First-principles data

PBEsol ΔSCF on r2SCAN+rVV10 geometries predicts that a C atom (in C11H13Hf; bonded to H, 2 C and Hf; one of 9 alike) of reacted HfCp2Me2 (split into C11H13Hf (on Mo) and CH3 (on Mo)) on clean Mo(110) (adsorption density 0.89 nm⁻²) (remark: its lab check passed, but had no case like this; other products may be lower) has a C 1s core-level binding energy relative to E<sub>F</sub> (calibrated against one experimental peak) of 284.78 eV.

HSE06-D3(BJ)//r2SCAN+rVV10 predicts that the etch step (*O)SiF3 + H2O(g) + H2O(g) → *OH + H2O(g) + SiF3(OH)(g) (H2O breaking the last Si-O back bond, with a second H2O as the proton's relay; once the site has reacted with 2 HF) on amorphous SiO<sub>2</sub> surface bearing 4.1 OH per square nanometer (reacting Si initially has nearest neighbors F at 1.56, 1.57 and 1.57 Å and O at 1.60 Å and loses its bond to the one at 1.60 Å, 1.45 nm² cell) (remark: not checked against measurements; one patch of a glass that a learned potential made; one site of one small amorphous model; the surface is metastable, as it has a lower form) has a pre-reaction coadsorption energy of the two molecules (negative values indicate binding) of -1.16 eV, an energy of the separated products relative to the separated reactants of 0.16 eV, a ΔE<sub>rxn</sub> from isolated reactants to adsorbed products (before desorption) of -0.73 eV and an E<sub>des</sub> (both gaseous products together) of 0.89 eV.

HSE06 hybrid DFT gives Ni<sub>i</sub> in monoclinic HfO<sub>2</sub> (charge +1, spin 1/2, about Ci symmetry, nucleus: Ni with 4 O at 1.98 to 1.99 Å and 2 Hf at 2.47 to 2.48 Å, part of the defect and with the most spin) (remark: transition-metal guests' couplings missed their lab check; the orbital term is left out, and may be large) an axial nickel-61 hyperfine coupling constant b (convention A∥ = a + 2b) of 85.5 MHz.

harmonic transition-state theory on r2SCAN+rVV10//rev-vdW-DF2 predicts that the reaction Si(CH3)2(N(C(CH3)(NCH(CH3)2))(CH(CH3)2))* → Si(CH3)(N(C(CH3)(NCH(CH3)2))(CH(CH3)2))* + CH3* on Cu(111) (remark: the same calculation in rev-vdW-DF2 missed its lab check on barriers; a lower path, on which other bonds change too, may exist; the barrier may be too low, as DFT didn't follow the whole path) has a log10 of the forward rate constant in s⁻¹ at 200 °C of -1.7, a log10 of the forward rate constant in s⁻¹ at 300 °C of 0.9, a log10 of the forward rate constant in s⁻¹ at 400 °C of 2.7 and a log10 of the reverse rate constant in s⁻¹ at 300 °C, per site at unit coverages of 5.0.

r2SCAN with HSE06 band edges predicts that interstitial O in 3C-SiC in F-43m (with the pure elements as reservoirs) (remark: a lower state may be missing; not checked against measurements) has a formation energy (E<sub>F</sub> = E<sub>g</sub>/2) of 1.28 eV and an equilibrium charge state for a mid-gap Fermi level of 0.00 e.

harmonic transition-state theory on RPBE//rev-vdW-DF2 predicts that the dissociation of adsorbed NH into adsorbed H and N on Co(0001) has a log10 of the forward rate constant in s⁻¹ at 200 °C of 0.8, a log10 of the forward rate constant in s⁻¹ at 300 °C of 3.0, a log10 of the forward rate constant in s⁻¹ at 400 °C of 4.6 and a log10 of the reverse rate constant in s⁻¹ at 300 °C, per site at unit coverages of 4.1.

HSE06 on r2SCAN+rVV10 geometries gives polar orthorhombic (Pca21) Hf0.5Zr0.5O2 with Ge on 6.25% of the cation sites (stress-free, one quasi-random Hf15Zr15Ge2O64 cell, lowest unconstrained path found for polarization reversal in 32 formula units) (remark: the saddle is unconfirmed) a computed band gap E<sub>g</sub> (at the transition state) of 5.77 eV.

transition-state theory on optB88-vdW//r2SCAN+rVV10 (no better than guessing on published processes) gives the initial uptake of HfCl4 after the inhibitor 1-hexyne (100 Pa; a full layer wherever it stays) on bare W(110) versus amorphous Si<sub>3</sub>N<sub>4</sub> with 4.3 NH<sub>2</sub> and 4.3 NH per nm² (partial pressure of the precursor: 10 Pa) (remark: r2SCAN+rVV10 missed its lab check on sticking probabilities; first steps on ideal surfaces, not a film's selectivity; one patch of a glass that a learned potential made; the limits are for a further step that takes 1 s or no time; the slab has a lower form; this approach missed its lab check on selectivity; uptake on Si3N4 may be too high; uptake on W(110) is rough) a log10 uptake-rate ratio, W(110) over Si<sub>3</sub>N<sub>4</sub>, at 150 °C (lower bound) of -36.1, a log10 uptake-rate ratio, W(110) over Si<sub>3</sub>N<sub>4</sub>, at 250 °C (lower bound) of -32.6, a log10 uptake-rate ratio, W(110) over Si<sub>3</sub>N<sub>4</sub>, at 350 °C (lower bound) of -30.2, an upper estimate of log10 of the uptake rate on W(110) relative to Si<sub>3</sub>N<sub>4</sub> at 150 °C of -25.4, an upper estimate of log10 of the uptake rate on W(110) relative to Si<sub>3</sub>N<sub>4</sub> at 250 °C of -21.4 and an upper estimate of log10 of the uptake rate on W(110) relative to Si<sub>3</sub>N<sub>4</sub> at 350 °C of -18.8.

GGA-PBEsol predicts that Ge-substituted Pca2₁ ZrO<sub>2</sub>, 6.25% of cation sites (coherently strained (111) film, +1% biaxial, disorder represented by one Zr<sub>30</sub>Ge<sub>2</sub>O<sub>64</sub> quasirandom cell, single ferroelectric domain, 1-axis long, 3-axis parallel to the fluorite-referenced polarization) (remark: not checked against measurements) has an elastic stiffness constant C<sub>44</sub> of 74 GPa, an elastic stiffness constant C<sub>55</sub> of 52 GPa and an elastic stiffness constant C<sub>66</sub> of 91 GPa.

ωB97X-D3(BJ) gives gaseous In(CF3)2 (name: bis(trifluoromethyl)indium) a charge on the In atom from Hirshfeld population analysis (HPA) of 0.47 e, a Hirshfeld charge on each trifluoromethyl ligand of -0.24 e, a Hirshfeld spin density on In of 0.66 and a Hirshfeld spin population on each trifluoromethyl ligand of 0.17.

ωB97M-V//r2SCAN+rVV10 predicts that the reaction Mg(C5H5)2(g) → MgC5H5* + C5H5* (dissociative adsorption; MgC5H5 goes to the Ga atom and C5H5 to the P atom) at two top atoms that surface each other across a trough (bare Ga and bare P) on bare GaP(110) surface (1.25 nm² simulation cell) (remark: not checked against measurements) has an adsorption energy prior to reaction, negative for binding of -1.10 eV and a reaction energy relative to the separated reactants of -0.17 eV.

GGA-PBEsol predicts that HfO<sub>2</sub> (Pbcn, SG 60) with strontium at 3.12% of cation sites, charge neutrality being kept by oxygen vacancies at 1.56% of oxygen sites (in-plane cell vectors of the polar phase's (001) plane scaled by -3% biaxial strain, own orientation of lowest energy, one special quasi-random Hf<sub>31</sub>SrO<sub>63</sub> cell) (remark: not checked against measurements) has a computed band gap E<sub>g</sub> (counting any defect levels) of 3.74 eV.

RPBE//rev-vdW-DF2 predicts that the reaction CH3I* → CH3* + I* on Ru(0001) has a forward activation barrier from the adsorbed reactant of 0.54 eV and an apparent activation energy relative to the gas-phase reactant of 0.08 eV.

ωB97M-V//ωB97X-D3(BJ) predicts that gaseous SnH2(NHMe2) (name: (dimethylamine)dihydridotin) (remark: not checked against measurements) has a vertical ionization energy of 7.59 eV, an adiabatic ionisation energy of 7.08 eV, an AEA (anion consists of loosely bound fragments) of 0.42 eV and a vertical detachment energy of the anion (weakly bound fragments) of 1.40 eV.

r2SCAN meta-GGA gives tetragonal BaMg<sub>2</sub>Si<sub>2</sub> in I4/mmm (at the r2SCAN equilibrium geometry) an average Fermi velocity of 5.11 ×10⁵ m/s.

HSE06 on r2SCAN geometries predicts that an O atom (bonded to 4 In at 2.13 to 2.35 Å) in amorphous In-Ga-Zn oxide (In:Ga:Zn = 5:1:6) (defect-free, quenched sample 2) (remark: such values missed their lab check; a learned potential made the glass) has a ¹⁷O C_Q of -1.27 MHz.

ωB97M-V/SMD//B3LYP-D4 predicts that Si–Ge bond cleavage in Si(OH)<sub>3</sub>-GeH<sub>3</sub> (a cluster model of SiGe) by OH⁻ in aqueous solution (microsolvated by 3 extra waters, 1 mol/L etchant, associative route) (remark: this method missed its lab check) has a free energy of the product complex with respect to the isolated reactants at 25 °C of -106.1 kJ/mol.

r2SCAN meta-GGA predicts that hexagonal Zr<sub>2</sub>SbP in P6<sub>3</sub>/mmc (at the r2SCAN equilibrium geometry) has an average Fermi velocity of 4.88 ×10⁵ m/s.

harmonic transition-state theory on rev-vdW-DF2 predicts that the reaction cyclo[C(CH2CH3)CH2CH2CHCH]* → EtCpH* + H* on Ir(211) (EtCpH: 1-ethylcyclopentadiene) (remark: this method missed its lab check on barriers) has a log10 of the forward rate constant in s⁻¹ at 200 °C of 11.9, a log10 of the forward rate constant in s⁻¹ at 300 °C of 12.0, a log10 of the forward rate constant in s⁻¹ at 400 °C of 12.2 and a log10 of the reverse rate constant in s⁻¹ at 300 °C, per site at unit coverages of 4.6.

HSE06-D3(BJ)//r2SCAN+rVV10 gives the reaction N-H* + HfCl4 → N-HfCl3* + HCl at a full inhibitor layer of acetylacetone (enol) (bound by Hacac + NH2* → C5H7O2* + NH3; 3.4 per nm²), less one molecule per cell, on amorphous Si<sub>3</sub>N<sub>4</sub> surface with 4.3 NH<sub>2</sub> nm⁻² and 4.3 NH nm⁻² (1.16 nm² periodic slab model) (remark: not checked against measurements; its edge-sharing tetrahedra may be unusually reactive; one patch of a glass that a learned potential made; the separated products may be too high; the slab has a lower form) an energy of the separated products relative to the separated reactants of 0.44 eV.

PBEsol on r2SCAN geometries gives selenium replacing oxygen at the prismatic stacking fault on the (11-20) plane in hexagonal ZnO in P6<sub>3</sub>mc (displacement vector 1/2[1-101], charge state 0) (remark: not checked against measurements) a segregation energy at the site closest to the fault plane (negative = bound) of -0.265 eV.

r2SCAN meta-GGA gives an O atom (bonded to 1 In and 3 Zn; 3.89 Å from the defect) at interstitial H (charge -1; as a hydroxyl; nearest metals Zn at 2.5 Å, Zn at 2.5 Å, Ga at 2.7 Å, In at 2.9 Å and Ga at 3.0 Å) in amorphous InGaZnO<sub>4</sub> (remark: such values missed their lab check; a learned potential made the glass; it may ionize in a larger cell; metals trap two of the electrons, and in HSE06 such forms are almost never as stable as charge +1) a ¹⁷O C_Q of -2.29 MHz and a quadrupole asymmetry parameter η of 0.83.

transition-state theory on optB88-vdW//r2SCAN+rVV10 (no better than guessing on published processes) gives the initial uptake of bis(ethylcyclopentadienyl)ruthenium after the inhibitor acetylacetone (enol) (100 Pa; a full layer wherever it stays) on bare Ru(0001) vs. a-HfO<sub>2</sub> (6.7 OH/nm²) (partial pressure of the precursor: 10 Pa) (remark: r2SCAN+rVV10 missed its lab check on sticking probabilities; first steps on ideal surfaces, not a film's selectivity; one patch of a glass that a learned potential made; this approach missed its lab check on selectivity; uptake on HfO2 is rough; uptake on Ru(0001) is rough) a log10 of the uptake rate ratio of Ru(0001) to HfO<sub>2</sub> at 150 °C of 39.7, a log10 of the uptake rate ratio of Ru(0001) to HfO<sub>2</sub> at 250 °C of 31.8 and a log10 of the uptake rate ratio of Ru(0001) to HfO<sub>2</sub> at 350 °C of 26.7.

RPBE//rev-vdW-DF2 predicts that the reaction MoF* → Mo* + F* on Mo/Si-terminated tetragonal MoSi2(110) (remark: this method puts whole depositions too far uphill) has a reaction energy with each species adsorbed separately of 0.95 eV.